Computed values

With r²SCAN, we obtain for Ni2CoFe [I4/mmm, no. 139] an average Fe Bader charge of 0.42 e, an average Co Bader charge of 0.05 e and an average Ni Bader charge of -0.23 e. With r²SCAN, we obtain for BiLaBa2O6 [I4/m, no. 87] an average Ba Bader charge of 1.59 e, an average La Bader charge of 2.10 e, an average Bi Bader charge of 2.57 e and an average O Bader charge of -1.31 e. Calculations on Hg3Tl10Cl16 [I4/m, no. 87] with r2SCAN+rVV10 yield an average Tl Bader charge of 0.75 e, an average Hg Bader charge of 0.86 e and an average Cl Bader charge of -0.63 e. With r2SCAN+rVV10, we obtain for K2CaCeTe4 [P2/m] an average K Bader charge of 0.79 e, an average Ca Bader charge of 1.47 e, an average Ce Bader charge of 1.73 e and an average Te Bader charge of -1.20 e.